First-principles data

r2SCAN+rVV10 gives monoclinic Li11Ta3O9F4 (No. 8) a ρ_calc of 5.65 g/cm³, a formation energy with respect to competing phases of 37 meV per atom and an E_coh per atom of 5.41 eV atom⁻¹.
r²SCAN gives orthorhombic MoP3 (No. 62) a ρ_calc of 4.85 g/cm³, a formation energy with respect to competing phases of 114 meV per atom, an E_coh per atom of 4.29 eV atom⁻¹ and a D(EF) of 0.40 per eV per atom.
r²SCAN predicts that tetragonal Cu2BeHfTe4 (No. 111) has a ρ_calc of 6.42 g/cm³, a formation energy with respect to competing phases of 65 meV per atom and an E_coh per atom of 3.85 eV atom⁻¹.
r²SCAN predicts that Sc2AlN (P63/mmc) has a ρ_calc of 3.37 g/cm³, a formation energy with respect to competing phases of 119 meV per atom, an E_coh per atom of 5.35 eV atom⁻¹ and a D(EF) of 0.54 per eV per atom.
r2SCAN+rVV10 predicts that orthorhombic RbHg2AsBr2 (No. 38) has a ρ_calc of 5.91 g/cm³ and an E_coh per atom of 2.15 eV atom⁻¹.
r²SCAN gives cubic LiLu3O4 (No. 221) a ρ_calc of 10.38 g/cm³, a formation energy with respect to competing phases of 217 meV per atom, an E_coh per atom of 6.24 eV atom⁻¹ and a D(EF) of 0.18 per eV per atom.
r²SCAN predicts that HfTiSn (P63/mmc) has a ρ_calc of 9.74 g/cm³, a formation energy with respect to competing phases of 52 meV per atom, an E_coh per atom of 5.15 eV atom⁻¹ and a D(EF) of 0.24 per eV per atom.
r²SCAN predicts that orthorhombic CeThOsIr (No. 38) has a ρ_calc of 14.00 g/cm³, a formation energy with respect to competing phases of 61 meV per atom, an E_coh per atom of 6.89 eV atom⁻¹ and a D(EF) of 0.68 per eV per atom.
r²SCAN predicts that tetragonal Li2CdSnS4 (No. 121) has a ρ_calc of 3.41 g/cm³, a formation energy with respect to competing phases of -7 meV per atom and an E_coh per atom of 3.42 eV atom⁻¹.
r2SCAN+rVV10 gives orthorhombic Cs2CuNbTe4 (No. 70) a ρ_calc of 4.99 g/cm³, a formation energy with respect to competing phases of -1 meV per atom and an E_coh per atom of 3.63 eV atom⁻¹.
r²SCAN gives TlC4N3 (P-1) a ρ_calc of 3.21 g/cm³, a formation energy with respect to competing phases of 391 meV per atom and an E_coh per atom of 5.48 eV atom⁻¹.
r²SCAN predicts that monoclinic Ca3(SeO3)2Cl2 (No. 12) has a ρ_calc of 3.09 g/cm³, a formation energy with respect to competing phases of 48 meV per atom and an E_coh per atom of 4.56 eV atom⁻¹.
r2SCAN+rVV10 predicts that rhombohedral Sn3IrBO3 (No. 146) has a ρ_calc of 7.53 g/cm³, a formation energy with respect to competing phases of 98 meV per atom and an E_coh per atom of 5.49 eV atom⁻¹.
r2SCAN+rVV10 gives orthorhombic K2SnO2 (No. 60) a ρ_calc of 3.55 g/cm³ and an E_coh per atom of 3.79 eV atom⁻¹.
r2SCAN+rVV10 predicts that tetragonal Li2LaInTe4 (No. 121) has a ρ_calc of 5.44 g/cm³ and an E_coh per atom of 3.63 eV atom⁻¹.
r²SCAN gives cubic Ca2AuAs (No. 225) a ρ_calc of 6.20 g/cm³, a formation energy with respect to competing phases of 57 meV per atom and an E_coh per atom of 3.71 eV atom⁻¹.
PBEsol gives AuCu3-type LaBi3 a ρ_calc of 10.57 g/cm³ and a D(EF) of 0.57 per eV per atom.
r²SCAN predicts that cubic AgScS2 (No. 227) has a ρ_calc of 4.64 g/cm³ and a formation energy with respect to competing phases of 34 meV per atom.
r2SCAN+rVV10 gives SrPuCl4 (C2/c) a ρ_calc of 4.92 g/cm³, a formation energy with respect to competing phases of -6 meV per atom and an E_coh per atom of 4.46 eV atom⁻¹.
r²SCAN predicts that cubic LiIrIn2 (No. 225) has a ρ_calc of 10.47 g/cm³, a formation energy with respect to competing phases of -18 meV per atom, an E_coh per atom of 3.78 eV atom⁻¹ and a D(EF) of 0.35 per eV per atom.
r²SCAN gives GaHfTa2N2 (P63/mmc) a ρ_calc of 13.47 g/cm³, a formation energy with respect to competing phases of 120 meV per atom, an E_coh per atom of 6.86 eV atom⁻¹ and a D(EF) of 0.40 per eV per atom.
r2SCAN+rVV10 predicts that monoclinic TeSO5 (No. 9) has a ρ_calc of 4.17 g/cm³, a formation energy with respect to competing phases of 41 meV per atom and an E_coh per atom of 4.05 eV atom⁻¹.
r2SCAN+rVV10 predicts that Cs3LaI4Br2 (P21/c) has a ρ_calc of 4.00 g/cm³, a formation energy with respect to competing phases of 55 meV per atom and an E_coh per atom of 3.40 eV atom⁻¹.
PBEsol gives hexagonal ThZrB4 (No. 191) a ρ_calc of 8.78 g/cm³ and a D(EF) of 0.10 per eV per atom.
r²SCAN gives orthorhombic Li2SrGeO4 (No. 31) a ρ_calc of 4.07 g/cm³ and an E_coh per atom of 4.94 eV atom⁻¹.
r²SCAN predicts that orthorhombic RbHClF (No. 31) has a ρ_calc of 2.49 g/cm³ and a formation energy with respect to competing phases of 7 meV per atom.
r²SCAN gives cubic TiRuTe (No. 216) a ρ_calc of 8.08 g/cm³, a formation energy with respect to competing phases of 41 meV per atom and an E_coh per atom of 5.10 eV atom⁻¹.
r2SCAN+rVV10 gives orthorhombic Pb3O4 (No. 55) a ρ_calc of 8.99 g/cm³, a formation energy with respect to competing phases of -12 meV per atom and an E_coh per atom of 4.16 eV atom⁻¹. In experiments on Pb3O4 (P42/mbc), the density is 9.1 g/cm³ (298 K). In experiments on Pb3O4 (tetragonal, P42/mbc), the cohesive energy is 3.3927 eV per atom (0 K).
r²SCAN gives Ba2ZnTeO6 (Fm-3m) a ρ_calc of 6.92 g/cm³, a formation energy with respect to competing phases of -42 meV per atom and an E_coh per atom of 4.69 eV atom⁻¹.
r2SCAN+rVV10 predicts that K2NiF4-type K2MgF4 has a ρ_calc of 2.93 g/cm³, a formation energy with respect to competing phases of -1 meV per atom and an E_coh per atom of 4.47 eV atom⁻¹. As measured, it has a density of 2.88 g/cm³ (pycnometry).
r2SCAN+rVV10 gives monoclinic HgZnBO3 (No. 8) a ρ_calc of 6.29 g/cm³, a formation energy with respect to competing phases of 96 meV per atom and an E_coh per atom of 4.54 eV atom⁻¹.
r²SCAN predicts that tetragonal YZrGe (No. 139) has a ρ_calc of 6.09 g/cm³, an E_coh per atom of 5.35 eV atom⁻¹ and a D(EF) of 0.868 per eV per atom.